When cubic Cu2MgGd [Fm-3m] is calculated with DFT (PBE), the largest atomic moment is 7.01 μB, the magnetisation is 0.00 T, the size of the spin polarisation at Fermi level is 0.0 % and the lead of parallel spins over the best other order is -3 meV per magnetic atom.
We ran r2SCAN meta-GGA on Mg2Ru5Sn3 [P4/mmm] (remark: the magnetic order is undecided) and found that its largest atomic moment is 0.27 μB, its magnetisation is 0.05 T, its size of the spin polarisation at Fermi level is 24 % and its lead of parallel spins over the best other order is 0.3 meV per magnetic atom.
We ran r2SCAN+rVV10 on Mn2CoH5 [I4mm] and found that its largest atomic moment is 3.77 μB, its magnetisation is 0.00 T, its size of the spin polarisation at Fermi level is 0.0 % and its lead of parallel spins over the best other order is -196 meV per magnetic atom.
When hexagonal NiCo4Y [P6/mmm] is calculated with DFT (PBE), the largest atomic moment is 1.57 μB, the magnetisation is 0.85 T, the size of the spin polarisation at Fermi level is 76 % and the lead of parallel spins over the best other order is 23 meV per magnetic atom.
When IrCl2F4 [P-1] is calculated with r2SCAN meta-GGA, the largest atomic moment is 1.07 μB, the magnetisation is 0.00 T and the lead of parallel spins over the best other order is -38 meV per magnetic atom.
We ran r2SCAN+U on monoclinic TiNaF4 [P21/c] and found that its largest atomic moment is 0.69 μB, its magnetisation is 0.00 T and its lead of parallel spins over the best other order is -6 meV per magnetic atom.
We ran r2SCAN+U on Cu4VPCl6 [F-43m] and found that its largest atomic moment is 2.48 μB, its magnetisation is 0.00 T, its size of the spin polarisation at Fermi level is 0.0 % and its lead of parallel spins over the best other order is -19 meV per magnetic atom.
We ran r2SCAN meta-GGA on tetragonal MnMo4SiB2 [I4/mcm] and found that its largest atomic moment is 2.62 μB, its magnetisation is 0.00 T, its size of the spin polarisation at Fermi level is 0.0 % and its lead of parallel spins over the best other order is -27 meV per magnetic atom.
When UTaN2 [P-6m2] is calculated with r2SCAN meta-GGA, the largest atomic moment is 1.94 μB, the magnetisation is 0.64 T, the size of the spin polarisation at Fermi level is 39 % and the lead of parallel spins over the best other order is 11.1 meV per magnetic atom.
When tetragonal AlCo4Mn2Nb [P4/mmm] is calculated with r2SCAN meta-GGA, the largest atomic moment is 3.39 μB, the magnetisation is 1.19 T, the size of the spin polarisation at Fermi level is 63 % and the lead of parallel spins over the best other order is 123.2 meV per magnetic atom.
When monoclinic FeMnTl3S4 [C2] is calculated with r2SCAN meta-GGA, the largest atomic moment is 3.62 μB, the magnetisation is 0.00 T and the lead of parallel spins over the best other order is -505 meV per magnetic atom.
When triclinic VMgLiF7 [P1] is calculated with r2SCAN+U (remark: the magnetic order is undecided), the largest atomic moment is 0.77 μB, the magnetisation is 0.11 T and the lead of parallel spins over the best other order is 0.0 meV per magnetic atom.
We ran r2SCAN meta-GGA on NiMn2Cr2Se6 [R3] and found that its largest atomic moment is 4.24 μB, its magnetisation is 0.22 T and its lead of parallel spins over the best other order is -11 meV per magnetic atom.
When tetragonal CrSiO4 [I41md] is calculated with r2SCAN+U, the largest atomic moment is 1.82 μB, the magnetisation is 0.45 T, the size of the spin polarisation at Fermi level is 100 % and the lead of parallel spins over the best other order is 36 meV per magnetic atom.
When orthorhombic manganese(II) oxide [Cccm] is calculated with r2SCAN+U, the largest atomic moment is 4.07 μB, the magnetisation is 0.00 T and the lead of parallel spins over the best other order is -89.3 meV per magnetic atom. In the lab, MnO (Fm-3m) shows an ordered moment of 4.58 μB (for Mn).
We ran r2SCAN meta-GGA on monoclinic FeCuKF6 [Cc] and found that its largest atomic moment is 3.95 μB, its magnetisation is 0.00 T and its lead of parallel spins over the best other order is -49 meV per magnetic atom.
We ran r2SCAN+rVV10 on tetragonal RhLi6Br8 [I4/mmm] (remark: the magnetic order is undecided) and found that its largest atomic moment is 0.75 μB, its magnetisation is 0.04 T and its lead of parallel spins over the best other order is 0.0 meV per magnetic atom.
We ran r2SCAN+U on tetragonal NiRbF4 [P4/mbm] and found that its largest atomic moment is 0.89 μB, its magnetisation is 0.00 T and its lead of parallel spins over the best other order is -17 meV per magnetic atom.
We ran r2SCAN meta-GGA on VFe2P [I4/mmm] and found that its largest atomic moment is 1.47 μB, its magnetisation is 0.00 T, its size of the spin polarisation at Fermi level is 0.0 % and its lead of parallel spins over the best other order is -13 meV per magnetic atom.
We ran r2SCAN meta-GGA on Y3Pd2 [C2/m] and found that its largest atomic moment is 0.12 μB, its magnetisation is 0.05 T, its size of the spin polarisation at Fermi level is 8 % and its lead of parallel spins over the best other order is 45 meV per magnetic atom.
We ran DFT (PBE) on tetragonal Ni2MnVSb2 [P-4m2] and found that its largest atomic moment is 3.74 μB, its magnetisation is 0.68 T, its size of the spin polarisation at Fermi level is 98 % and its lead of parallel spins over the best other order is 77 meV per magnetic atom.
We ran r2SCAN meta-GGA on VRh2Pd2 [Cmmm] and found that its largest atomic moment is 0.74 μB, its magnetisation is 0.00 T, its size of the spin polarisation at Fermi level is 0.0 % and its lead of parallel spins over the best other order is -6 meV per magnetic atom.
We ran r2SCAN+rVV10 on orthorhombic NiN2H6Br2 [Imm2] and found that its largest atomic moment is 1.49 μB, its magnetisation is 0.00 T and its lead of parallel spins over the best other order is -102 meV per magnetic atom.
When WOBr2 [Immm] is calculated with r2SCAN+U+rVV10, the largest atomic moment is 0.88 μB, the magnetisation is 0.00 T, the size of the spin polarisation at Fermi level is 0.0 % and the lead of parallel spins over the best other order is -20 meV per magnetic atom.